Simulation summary

Task: estimate the transition-state theory on ωB97M-V//r2SCAN+rVV10 result for the reaction Si-H* + HfCl4 → Si-HfCl3* + HCl (ligand exchange on a hydrogen-ended surface) on Si(110) whose outermost Si atoms each hold one H (1.25 nm² supercell) (remark: not checked against measurements).
Answer: log10(k/s⁻¹) from the adsorbed state at 300 °C -6.1 and log10(k/s⁻¹) from the adsorbed state at 400 °C -3.2

Q: What does transition-state theory on rev-vdW-DF2//r2SCAN+rVV10 give for the reaction O-SiH2(NEt2)* → O-SiH3* + EtN=CHMe (β-hydride elimination; following O-H* + SiH2(NEt2)2 → O-SiH2(NEt2)* + HNEt2; the grafted Si is bonded to one O of the surface) on amorphous SiO2 with an areal OH density of 4.1 groups/nm² (1.45 nm² supercell) (remark: not checked against measurements; one patch of a glass that a learned potential made)?
A: The common logarithm of the reaction rate constant over the barrier (s⁻¹) at T = 100 °C is -20.8, the common logarithm of the reaction rate constant over the barrier (s⁻¹) at T = 200 °C is -13.7, the common logarithm of the reaction rate constant over the barrier (s⁻¹) at T = 300 °C is -9.1 and the common logarithm of the reaction rate constant over the barrier (s⁻¹) at T = 400 °C is -5.8.

Q: What does transition-state theory on HSE06-D3(BJ)//r2SCAN+rVV10 give for the reaction CH3* + H* → CH4(g) (recombinative desorption) at two neighbouring rebonded atoms at a step's foot (Ge-CH3 and Ge-H) on otherwise Cl-covered Si(001)-2×1 with rebonded SB steps (4.73 nm² cell) (remark: r2SCAN+rVV10 missed its lab check on barriers; a state with two lone dangling bonds may have a lower, spin-polarized form)?
A: The common logarithm of the reaction rate constant over the barrier (s⁻¹) at T = 400 °C is -4.8, the common logarithm of the reaction rate constant over the barrier (s⁻¹) at T = 600 °C is -0.7, the common logarithm of the reaction rate constant over the barrier (s⁻¹) at T = 800 °C is 1.9 and the common logarithm of the reaction rate constant over the barrier (s⁻¹) at T = 1000 °C is 3.7.

Task: estimate the transition-state theory on ωB97M-V//r2SCAN+rVV10 result for the reaction N-H* + SiMe2(NMe2)2 → N-SiMe(NMe2)2* + CH4 (first ligand exchange) on NH2/NH-terminated β-Si3N4(0001) (6.0 NH2 nm⁻², 6.0 NH nm⁻²) (1.50 nm² supercell) (remark: r2SCAN+rVV10 missed its lab check on barriers).
Answer: log10(k/s⁻¹) from the adsorbed state at 100 °C -23.5, log10(k/s⁻¹) from the adsorbed state at 200 °C -16.0, log10(k/s⁻¹) from the adsorbed state at 300 °C -11.2 and log10(k/s⁻¹) from the adsorbed state at 400 °C -7.8